Simulation summary

1. short-circuited Ir(111)/wurtzite Al$_{0.67}$Sc$_{0.33}$N(0001)/Ir(111) capacitor, 8 cation planes thick, ordered alloy with zigzag chains of the rarer cation, fcc Ir strained to fit the film, abrupt single-domain model, polarized from bottom to top, with one N vacancy in the outermost layer at the bottom interface, one per 55 Å², neutral cell, planes counted from the interface that the polarization points away from: r2SCAN+rVV10 (remark: not checked against measurements) band shift due to the defect at cation plane 1, relative to E$_{F}$ -0.29 eV, band shift due to the defect at cation plane 2, relative to E$_{F}$ -0.11 eV, band shift due to the defect at cation plane 3, relative to E$_{F}$ -0.04 eV, band shift due to the defect at cation plane 4, relative to E$_{F}$ -0.03 eV, band shift due to the defect at cation plane 5, relative to E$_{F}$ -0.04 eV, band shift due to the defect at cation plane 6, relative to E$_{F}$ -0.03 eV
2. short-circuited Mo(110)/wurtzite Al$_{0.67}$Sc$_{0.33}$N(0001)/Mo(110) capacitor, 8 cation planes thick, ordered alloy with zigzag chains of the rarer cation, bcc Mo strained to fit the film, abrupt single-domain model, polarized from bottom to top, with one N vacancy in the layer of cation plane 6 from the bottom, one per 83 Å², neutral cell, planes counted from the interface that the polarization points away from: r2SCAN+rVV10 (remark: not checked against measurements) band shift due to the defect at cation plane 1, relative to E$_{F}$ -0.03 eV, band shift due to the defect at cation plane 2, relative to E$_{F}$ -0.11 eV, band shift due to the defect at cation plane 3, relative to E$_{F}$ -0.21 eV, band shift due to the defect at cation plane 4, relative to E$_{F}$ -0.34 eV, band shift due to the defect at cation plane 5, relative to E$_{F}$ -0.44 eV, band shift due to the defect at cation plane 6, relative to E$_{F}$ -0.55 eV
3. short-circuited Pt(111)/wurtzite Al$_{0.67}$Sc$_{0.33}$N(0001)/Pt(111) capacitor, 8 cation planes thick, ordered alloy with zigzag chains of the rarer cation, fcc Pt strained to fit the film, abrupt single-domain model, polarized from bottom to top, with one added N atom in the layer of cation plane 3 from the bottom, one per 55 Å², neutral cell, planes counted from the interface that the polarization points away from: r2SCAN+rVV10 (remark: not checked against measurements) band shift due to the defect at cation plane 1, relative to E$_{F}$ 0.11 eV, band shift due to the defect at cation plane 2, relative to E$_{F}$ 0.19 eV, band shift due to the defect at cation plane 3, relative to E$_{F}$ 0.20 eV, band shift due to the defect at cation plane 4, relative to E$_{F}$ 0.18 eV, band shift due to the defect at cation plane 5, relative to E$_{F}$ 0.17 eV, band shift due to the defect at cation plane 6, relative to E$_{F}$ 0.12 eV